We ran r2SCAN meta-GGA on YScGa6Al4N12 (C2, #5) and found that its mean interatomic distance between yttrium and its 4 nearest neighbouring atoms is 2.179 angstrom and its mean interatomic distance between scandium and its 4 nearest neighbouring atoms is 2.076 angstrom.

We ran r2SCAN+D3(BJ)+SOC on the (100) AgAl surface (C2/m, #12) (4.1 Å film) (remark: doubtful) and found that its N(E) within ~0.2 eV of E_F is 0.432 states/eV per atom.

When a neutral tin monovacancy in HfIrRhSn (I-4m2, #119) (32-atom cell, from the pure elements) is calculated with DFT (PBEsol), the defect formation energy is 1.84 eV.

When a neutral sulfur monovacancy (next to 2 Cd, 1 Hg and 1 Mg) in Mg2Cd3HgS6 (Cm, #8) (36-atom cell) is calculated with DD-r2SCANH, the calculated max. energy gap near E_F is 3.329 eV and the calculated energy separation between the highest filled and lowest empty states is 3.329 eV.

When the (110) surface of Rb2Co2NiS4 (Fmmm) (9.8 Å film) is calculated with vdW-DF2, the CBM depth below vacuum is 3.98 eV.

When Ba2CuZnO4 (P4/mmm, #123) is calculated with r2SCAN+SOC, the N(E) within ~0.4 eV of E_F is 0.095 states/eV per atom.

We ran optPBE-vdW on a neutral iridium monovacancy in CaIr2Zn4 (I4/mmm, #139) (28-atom cell, from the pure elements) (remark: doubtful: it includes the strain energy of another functional's geometry) and found that its defect formation energy is 1.53 eV.

When a (101) film of Sc3Ru2Pt (about 12 Å thick ({310} on the underlying cubic axes), with Fe for the outermost Ru) is calculated with DFT (PBEsol), the average nearest-neighbor distance is 2.668 angstrom, the thickness excluding van der Waals radii is 10.92 angstrom and the d_NN between a substituted site and the rest of the film is 2.588 angstrom.